Simulation summary

- AlN, titanium at the aluminum position (Ti_Al), charge 0, spin 1/2, about Cs symmetry, nucleus: Al with 4 N at 1.88 to 1.90 Å, 3.16 Å from the atom with the most spin, mean of 2 alike: PBEsol on HSE06 geometries ²⁷Al quadrupolar coupling constant 2.09 MHz, atomic spin population (Voronoi partitioning) 0.011 electrons